DFT results

monoclinic HfO2 in P21/c, Ta on Hf's site next to interstitial H, charge 0, atom: O with 1 Ta at 1.97 Å and 2 Hf at 2.09 to 2.18 Å, 2.0 Å from the defect by DFT-r2SCAN => net Bader charge on O in the ground state -1.25 e, Bader charge difference Δq of O (defective minus pristine crystal) 0.04 e
monoclinic zirconia in P2$_1$/c, (Ta$_{Zr}$ + H$_{i}$) complex, q = 0 by DFT-r2SCAN => Bader charge of one O atom 3.7 Å from the defect center -1.36 e, average partial charge from Bader analysis of 2 zirconium atoms 3.8 Å away from the defect center 2.66 e, Bader charge of one O atom 4.4 Å from the defect center -1.36 e
hydroxylated (0001) slab of hexagonal La$_2$O$_3$ (OH coverage: 10.0 nm⁻²), surface O atom (bonded to H and 2 La, and to Zr of the adsorbate; level with the adsorbate-free surface's top heavy atom) beside the adsorbed product of the step O-H* + O-Zr(NMe2)3* → (O)2Zr(NMe2)2* + HNMe2 (earlier: Zr(NMe2)4 binds at O-H and loses NMe2 as HNMe2), surface concentration Γ = 0.83 nm⁻² by r2SCAN on r2SCAN+rVV10 geometries (remark: one of several forms of this termination; the surface is metastable, as it has a lower form; the product may have lower forms; a little less sure, as it converged slowly) => final-state partial charge on O from Bader analysis, including the charge of the core hole -0.84 e
bixbyite scandium oxide, (F$_{O}$ + F$_{O}$) complex, q = 0 by DFT-r2SCAN => Bader charge of one O atom 4.0 Å from the defect center -1.38 e, Bader charge of one O atom 4.1 Å from the defect center -1.40 e, Bader charge of one O atom 4.5 Å from the defect center -1.38 e, Bader charge of one Sc atom 4.8 Å from the defect center 2.07 e
hydroxylated wurtzite ZnO(0001) surface with 5.6 OH per nm² in bridge sites, O atom (in C5H13InNO; bonded to H and In, and to Zn of the surface; accepting an H bond from O) of the adsorbed product of the step O-InMe(dmp)* + H2O → O-In(OH)(dmp)* + CH4 (earlier: InMe2(dmp) binds at O-H and loses Me as CH4; dmp = 3-dimethylaminopropyl), surface concentration Γ = 0.92 nm⁻² by r2SCAN on r2SCAN+rVV10 geometries (remark: the slab has an unscreened polarization field; the product may have lower forms) => net Bader charge of the oxygen atom in the ground state -1.29 e, final-state partial charge on O from Bader analysis, including the charge of the core hole -0.81 e, Bader electron gain ΔN of the adsorbate in response to core ionization (overestimates the transferred charge) 0.25
α-cristobalite SiO2(101) with 4.9 single silanols per nm², O atom (in C13H17O4Zr; bonded to 2 O) of the adsorbed product of the step O-Zr(MeCp)2(OMe)* + O3 → O-Zr(MeCp)(OMe)(MeCpO3)* (earlier: Zr(MeCp)2Me(OMe) binds at O-H and loses Me as CH4), coverage 0.61 per nm² by r2SCAN on r2SCAN+rVV10 geometries (remark: the product may have lower forms; less sure, as electrons probably drifted into a level that the hole pulls down) => final-state partial charge on O from Bader analysis, including the charge of the core hole 0.00 e, Bader electron gain ΔN of the adsorbate in response to core ionization (overestimates the transferred charge) 0.08
tetragonal hafnium silicate (HfSiO$_4$) in I4$_1$/amd, (La$_{Hf}$ + P$_{Si}$) complex, charge -2, atom: O with 1 P at 1.57 Å, 1 Hf at 2.22 Å and 1 La at 2.34 Å, 1.5 Å from the defect by DFT-r2SCAN => net Bader charge on O in the ground state -1.47 e, Bader charge difference Δq of O (defective minus pristine crystal) 0.01 e
alpha-Al2O3 in R-3c, C on Al's site next to Y on Al's site, charge -1, atom: O with 1 C at 1.47 Å, 2 Al at 1.91 to 2.10 Å and 1 Y at 2.24 Å, 1.5 Å from the defect by DFT-r2SCAN => net Bader charge on O in the ground state -1.40 e, Bader charge difference Δq of O (defective minus pristine crystal) 0.27 e
α-quartz GeO2 in P3121, P on Ge's site next to a vacancy of Ge, charge -3, atom: O with 1 P at 1.47 Å, 1.5 Å from the defect by DFT-r2SCAN => net Bader charge on O in the ground state -1.48 e, Bader charge difference Δq of O (defective minus pristine crystal) -0.22 e